Nb2As2P in Cm by rMS-RPBEl (remark: doubtful: it includes the strain energy of another functional's geometry) -> formation energy per atom -0.5 eV/atom
Zr2Sn in P63/mmc by MS2 (remark: doubtful: it includes the strain energy of another functional's geometry) -> formation energy per atom -0.6 eV/atom
CoRuAgCu in Pmm2 by DFT-PBEsol -> formation energy per atom 0.4 eV/atom
AuSi4Sb2 in C2/m by rev-vdW-DF2 (remark: doubtful: it includes the strain energy of another functional's geometry) -> formation energy per atom 0.3 eV/atom
Nb2V2Si4As3P in I4mm by DFT-HSE06 -> formation energy per atom -0.6 eV/atom
Nb2TaAu2 in I4/mmm by DFT-HSE06 -> formation energy per atom -0.2 eV/atom
Ba4Fe in Pm-3m by DFT-r2SCAN -> formation energy per atom 0.3 eV/atom
Cs3BiBr6 in Fm-3m by MACE-MPA-0+D3(BJ) (machine-learned potential) -> formation energy per atom -1.6 eV/atom